First-principles data

Q: What does r2SCAN give for Cu4TiSe4 [#111]?
A: The ΔH_f is -0.57 eV/atom.

Q: What does r2SCAN+rVV10 give for Mn5GeTe3 [#129]?
A: The largest atomic magnetic moment is 4.15 μ_B, the saturation magnetisation μ_0M_s is 0.00 T and the energy advantage of parallel spin alignment over the best alternative arrangement is -350 meV per magnetic atom.

Q: What does PBE give for LiCaF3 [Pnma] (no spin)?
A: The mass density is 2.61 g/cm3 and the cohesive energy per atom is 4.88 eV/atom.

Task: estimate the HSE06 result for V2N3 [#164].
Answer: computed energy band gap 0.00 eV

Task: estimate the r2SCAN result for AcAsOSe2 [#11].
Answer: ΔH_f -1.74 eV/atom

Q: What does G0W0@HSE06 give for Ba3Pt3F16 [#2]?
A: The lowest direct HSE06+G0W0 bandgap is 5.64 eV and the difference between the lowest direct and fundamental band gaps (E_dir − E_g) from G₀W₀ on top of HSE06 is 0.02 eV.

Task: estimate the r2SCAN result for NpNiGa [P-62m].
Answer: net magnetization 0.00 μ_B/atom

Task: estimate the r2SCAN result for BaSrAuBi [F-43m].
Answer: mean atomic volume 34.1 Å^3/atom

Q: What does PBE give for La2O2(CO3) [#40]?
A: The ΔH_f is -2.81 eV/atom.

Q: What does r2SCAN+rVV10 give for CsMo3Te6 [#2]?
A: The net magnetization is 0.00 μ_B/atom.

Task: estimate the r2SCAN+rVV10 result for KCu2F4 [#2].
Answer: mean atomic volume 15.0 Å^3/atom

Task: estimate the r2SCAN result for Ca2MnOsO6 [#14].
Answer: mass density 6.26 g/cm3, cohesive energy per atom 5.59 eV/atom and density of states at the Fermi energy 0.134 per eV per atom